DFT results

Compound & Symmetry & Case & Theory & Remark & Substitutional energy [eV] \\
\hline
Hf$_{4}$ZrCu & P4/mmm & scandium replacing zirconium, sublattice concentration 1/4 & r2SCAN meta-GGA & - & 0.1 \\
InAl$_{5}$P$_{4}$Sb$_{2}$ & P3m1 & tellurium replacing antimony (next to 1 Al and 3 In), sublattice concentration 1/6 & DFT (PBEsol) & - & -0.2 \\
CaSn3S4 & Cmmm & As substituting for S (next to 2 Ca and 4 Sn), 1 in 16 & r2SCAN meta-GGA & doubtful: the cells may differ in a second way, such as a distortion that only some of them made, so their differences needn't come from the stated change & 1.3 \\
CaCu$_{2}$O$_{3}$ & Pmmn & bismuth replacing copper, sublattice concentration 1/16 & DFT-LDA & doubtful: it includes the strain energy of another functional's geometry & 0.2 \\